Computed values

Calculations on the reaction InMe3 → InMe2* + Me* (dissociative adsorption) on bare Cu2O(111) (1.24 nm² cell) with r2SCAN+rVV10 (remark: the reference surface relaxed to a lower form; the surface rearranged as it relaxed; charges from the smooth valence density) yield a q_Bader(reacting Cu) at the TS of 0.47 e, a q_Bader(reacting O) at the TS of -1.14 e, a q_Bader(reacting In) at the TS of 1.29 e and a q_Bader(reacting C) at the TS of -0.49 e.

With r2SCAN+rVV10, we obtain for the reaction Ti(NMe2)3* → Ti(NMe2)2* + NMe2* (further dissociation; following Ti(NMe2)4 → Ti(NMe2)3* + NMe2*; the grafted Ti is bonded to three Cu of the surface) on unpassivated Cu(111) surface (0.88 nm² cell) (remark: a structure isn't fully relaxed; the saddle may be that of another motion) a net Bader charge of the reacting Cu atom at the saddle point of 0.15 e, a net Bader charge of the reacting Ti atom at the saddle point of 1.76 e and a net Bader charge of the reacting N atom at the saddle point of -1.10 e.